CaNiGa₂ (space group Cmcm) by PBEsol → density 5.66 g/cm³, total DOS at the Fermi energy 0.47 per eV per atom